{"compound": "monoclinic AgNCO", "space_group": "#11", "system": "B_N, 1 of 12 replaced", "method": "r²SCAN+D3(BJ)", "lattice constant a [Å]": 3.305, "lattice constant b [Å]": 6.153, "lattice constant c [Å]": 5.670, "mean distance from the doped site to its nearest neighbour [Å]": 1.462, "change in volume per atom [%]": 1.385}